{"compound": "C1 Hg1 N2", "space_group": "P2_1/c", "system": "(010) face, terminated by CN2 over Hg", "method": "r2SCAN+rVV10", "displacement of surface carbon atoms away from the middle of the slab [Å]": 0.07}
{"compound": "tetragonal LiBO2", "system": "Zn substituting for Li (ZnLi), at the defect's most favorable μ limit", "method": "r2SCAN with HSE06 band edges", "remark": "further charges may be stable", "formation energy with the Fermi level at midgap [eV]": 1.50}
{"compound": "Ba1 Bi1 F1 Mg1", "space_group": "P4/nmm", "system": "Ba-on-Mg antisite defect (BaMg), at the defect's most favorable μ limit", "method": "r2SCAN+rVV10 with HSE06 band edges", "formation energy with the Fermi level at midgap [eV]": 2.30}
{"compound": "Ta8CN7", "space_group": "Fm-3m", "system": "(111) surface, ending in 3 N (out of 4 N) over 4 Ta and, on the other side, ending in N (out of 4 N) over 4 Ta", "method": "r2SCAN", "half the trace of the mean surface stress tensor (tensile positive) [N/m]": 2.1}
{"compound": "4H-SiC", "system": "Be substituting for Si neighboring O substituting for C (BeSi–OC)", "method": "r2SCAN", "pairing energy for Be_Si^-2 + O_C^+2 → (Be_Si-O_C)^0 (isolated defects minus complex) [eV]": 3.46}
{"compound": "Bi2 O6 Te1", "space_group": "P2_1/c", "system": "Cl substituting for O (ClO), atomic position 4e: 0.26, 0.78, 0.1", "method": "HSE06", "transition level ε(+1/-1) measured from the VBM [eV]": 3.00, "transition level ε(+1/-1) measured down from the CBM [eV]": 1.92}
{"compound": "beta-CaB4O7", "system": "Be substituting for B (BeB), Wyckoff 4b, (x, y, z) = (0.25, 0.82, 0.02)", "method": "r2SCAN with HSE06 band edges", "remark": "further charges may be stable", "zero-phonon line for electron capture in charge state 0 [eV]": 6.82, "reorganization energy for electron capture by the q = 0 defect [eV]": 1.55, "average phonon energy for electron capture in charge state 0 [meV]": 99, "lower-bound estimate of the Huang–Rhys parameter S for electron trapping in charge state 0": 15.7, "classical nonradiative multiphonon (NMP) barrier for electron capture in charge state 0 [eV]": 4.50, "E_em (radiative e⁻ capture, initial charge 0) [eV]": 5.27}
{"compound": "Mn1 O6 Sb1 V1", "space_group": "Pbcn", "system": "(010) face, terminated by 2 O over Mn, from the bulk band edges", "method": "r2SCAN+U", "IP [eV]": 5.68}
{"compound": "α-Al2O3", "space_group": "R-3c", "system": "C substituting for Al neighboring La substituting for Al (CAl–LaAl)", "method": "r2SCAN", "remark": "C_Al–La_Al(-3) has rearranged away from the named sites; the host may rearrange around C_Al(-3)", "pairing energy for C_Al^-3 + La_Al^0 → (C_Al-La_Al)^-3 (isolated defects minus complex) [eV]": 0.86}
{"compound": "O12 W1 Y6", "space_group": "R-3", "system": "Y interstitial (Y_i), at the defect's most favorable μ limit", "method": "r2SCAN with HSE06 band edges", "remark": "further charges may be stable", "defect formation energy of the +3 charge state for E_F at the valence band edge [eV]": -5.19, "defect formation energy of the +2 charge state for E_F at the valence band edge [eV]": -2.30, "defect formation energy of the +1 charge state for E_F at the valence band edge [eV]": 1.38}
{"compound": "Cu4 Mg1 Y1", "space_group": "F-43m", "system": "dilute-limit Si incorporation", "method": "r2SCAN", "remark": "it replaces Cu; with a chemical potential of -0.24 eV for the replaced atom", "enthalpy of solution from the pure element [eV]": -0.95}
{"compound": "B2 Ga2 Mn5", "space_group": "Cmce", "system": "(001) face, terminated by half a plane of MnGa2 over B", "method": "r2SCAN", "displacement of surface manganese atoms away from the middle of the slab [Å]": 0.24}
{"compound": "Be1 S4 Zn3", "space_group": "I-42m", "system": "(102) face, terminated by S over Zn3BeS2", "method": "r2SCAN", "displacement of surface sulfur atoms away from the middle of the slab [Å]": 0.10}
{"compound": "CuP10", "space_group": "P-1", "system": "self-trapped electron", "method": "r2SCAN+rVV10", "remark": "no self-trapped carrier was found", "E_trap [eV]": 0.00}
{"compound": "SrCF", "space_group": "C2/m", "system": "Cl on F's site, in the growth that favours it most", "method": "r2SCAN with HSE06 band edges", "defect formation energy of the 0 charge state for E_F at the valence band edge [eV]": 1.12, "defect formation energy of the -1 charge state for E_F at the valence band edge [eV]": 6.26, "defect formation energy of the -2 charge state for E_F at the valence band edge [eV]": 11.69}
{"compound": "As4 Cd1 Ge1 In2", "space_group": "I-42m", "system": "Sb substituting for Ge (SbGe)", "method": "HSE06", "transition level ε(+1/0) measured from the VBM [eV]": 0.47, "donor ionization energy (+1/0) [eV]": 0.00}
{"compound": "CaIr2P2", "space_group": "P3221", "system": "(10-11) surface, ending in half a plane of Ir over P, from the bulk band edges", "method": "r2SCAN", "IP [eV]": 4.63}
{"compound": "CaF2", "space_group": "Fm-3m", "system": "La on Ca's site next to interstitial H", "method": "HSE06", "remark": "the host may rearrange around La_Ca–H_i(-1)", "pairing energy for La_Ca^0 + H_i^-1 → (La_Ca-H_i)^-1 (isolated defects minus complex) [eV]": 0.71}
{"compound": "GeSe2", "space_group": "Fdd2", "system": "Br on Se's site, site 16b at 0.09 0.23 0.09", "method": "r2SCAN+rVV10 with HSE06 band edges", "transition level ε(+1/0) measured from the VBM [eV]": 1.30, "donor ionization energy (+1/0) [eV]": 1.18, "acceptor ionization energy (0/-1) [eV]": 1.49, "transition level ε(0/-1) measured down from the CBM [eV]": 1.00}
{"compound": "Ba2 Ge2 Te5", "space_group": "Pna2_1", "system": "Br substituting for Te (BrTe), 4a position with (x, y, z) = (0.08, 0.7, 0.55)", "method": "r2SCAN+rVV10 with HSE06 band edges", "emission FWHM at 300 K for hole capture in charge state 0 [eV]": 0.31}
{"compound": "B2 Ba1 Hf1 O6", "space_group": "R-3c", "system": "Si substituting for B (SiB)", "method": "r2SCAN with HSE06 band edges", "unpaired-spin count for q = +1": 0.00, "unpaired-spin count for q = 0": 1, "unpaired-spin count for q = -1": 0.00}
{"compound": "Ag1 Al1 S1 Se1", "space_group": "Cc", "system": "vacancy on the Se sublattice (VSe)", "method": "DD-RSH-CAM", "transition level ε(+2/0) measured from the VBM [eV]": 1.41, "transition level ε(+2/0) measured down from the CBM [eV]": 1.92, "acceptor ionization energy (0/-1) [eV]": 2.62, "transition level ε(0/-1) measured down from the CBM [eV]": 0.70, "transition level ε(-1/-2) measured from the VBM [eV]": 3.17, "transition level ε(-1/-2) measured down from the CBM [eV]": 0.16}
{"compound": "Sr2ZnP2", "space_group": "Cmc21", "system": "Al on Zn's site, in the growth that favours it most", "method": "r2SCAN+rVV10 with HSE06 band edges", "formation energy with the Fermi level at midgap [eV]": 0.34}
{"compound": "BiCu3Se4", "space_group": "I-42m", "system": "(110) surface, ending in half a plane of Se over BiCuSe2", "method": "r2SCAN", "electron work function [eV]": 4.90}
{"compound": "Mn3FeB4", "space_group": "Pm", "system": "(100) surface, ending in MnB over MnB and FeB and, on the other side, ending in MnB over FeB", "method": "r2SCAN", "mean surface excess energy per unit area [J/m^2]": 2.86, "half the trace of the mean surface stress tensor (tensile positive) [N/m]": 2.4}
{"compound": "high-temperature BaSiO3", "system": "(100) face, terminated by SiO over Ba2O4, from the bulk band edges", "method": "HSE06", "IP [eV]": 6.99}
{"compound": "ScGa3N4", "space_group": "Cm", "system": "neutral Ga vacancy, site 2a at 0.75 0 0.42, Ga-rich", "method": "r2SCAN", "defect formation enthalpy ΔH_f [eV]": 7.14}
{"compound": "cubic Sc2O3", "system": "interstitial W (W_i)", "method": "HSE06", "remark": "further charges may be stable", "transition level ε(+3/+2) measured from the VBM [eV]": 2.97, "transition level ε(+3/+2) measured down from the CBM [eV]": 2.74, "transition level ε(+2/+1) measured from the VBM [eV]": 3.21, "transition level ε(+2/+1) measured down from the CBM [eV]": 2.51, "transition level ε(+1/0) measured from the VBM [eV]": 4.36, "donor ionization energy (+1/0) [eV]": 1.35}
{"compound": "moskvinite KNa2YSi6O15", "system": "Mg substituting for Y (MgY)", "method": "r2SCAN with HSE06 band edges", "remark": "further charges may be stable", "zero-phonon line for electron capture in charge state 0 [eV]": 4.51, "reorganization energy for electron capture by the q = 0 defect [eV]": 1.75, "average phonon energy for electron capture in charge state 0 [meV]": 78, "classical nonradiative multiphonon (NMP) barrier for electron capture in charge state 0 [eV]": 1.09, "E_em (radiative e⁻ capture, initial charge 0) [eV]": 2.76, "300 K emission peak width (FWHM) for capture of a CBM electron by the 0 charge state [eV]": 0.91}
{"compound": "PdTiO4", "space_group": "I41md", "method": "r2SCAN with HSE06 band edges", "remark": "only lower bounds", "Fermi-level limit for hole doping measured upward from the top of the valence band [eV]": 0.72, "n-type doping limit below the CBM [eV]": -0.16}
{"compound": "Rb2Se2", "space_group": "P-62m", "system": "O on Se's site, site 2e at 0 0 0.3, in the growth that favours it most", "method": "r2SCAN+rVV10 with HSE06 band edges", "defect formation energy of the +1 charge state for E_F at the valence band edge [eV]": 0.56, "defect formation energy of the 0 charge state for E_F at the valence band edge [eV]": 1.17, "defect formation energy of the -1 charge state for E_F at the valence band edge [eV]": 3.23, "defect formation energy of the -2 charge state for E_F at the valence band edge [eV]": 4.83}
{"compound": "Bi1 Mg2 O6 P1", "space_group": "Pnma", "system": "Sn substituting for Bi (SnBi), at the defect's most favorable μ limit", "method": "r2SCAN with HSE06 band edges", "formation energy with the Fermi level at midgap [eV]": 1.62}